Calculations on CN (Pnnm) with HSE yield a computed energy band gap of 5.27 eV.
Calculations on CaZrGa (P4/nmm) with PET-MAD-S 1.6 (machine-learned potential) (remark: without LO-TO splitting) yield a highest Γ-point phonon frequency of 192 cm-1.